- zinc-blende aluminum arsenide (space group #216), complex formed by a vacant As site and Al-site Si, lowest formation energy configuration for each q: HSE06 (remark: the pair may not be bound; not checked against measurements) relaxation volume (charge +2, Fermi level at the valence band top) 0.0 Å³, relaxation volume (charge +2, Fermi level at the conduction band bottom) -6.8 Å³, slope of the formation energy with tensile biaxial strain in the (001) plane (charge +2, Fermi level at the valence band top) 0 meV/%, slope of the formation energy with tensile strain under uniaxial stress along [110] (charge +2, Fermi level at the valence band top, minimum over orientations) -2 meV/%, slope of the formation energy with tensile strain under uniaxial stress along [110] (charge +2, Fermi level at the valence band top, maximum over orientations) 2 meV/%
- non-polar Pbcn phase of Hf0.5Zr0.5O2 with 6.25% of the cations replaced by Sr and 12.5% by Nb, σ = 0, single SQS configuration, Hf13Zr13Nb4Sr2O64: HSE06 on r2SCAN+rVV10 geometries (remark: not checked against measurements) highest filled level relative to the polar Pca21 phase's (aligned at the anions) -0.18 eV, lowest empty level relative to the polar Pca21 phase's (aligned at the anions) -0.02 eV